Calculated properties

| Crystal | Space group | Method | Bulk modulus [GPa] |
|---|---|---|---|
| LaRuGe3 | I4mm, no. 107 | r2SCAN | 105 |